## LaYTa2S8 (space group Cm)
revPBE results
theoretical minimum direct energy gap: 0.660 eV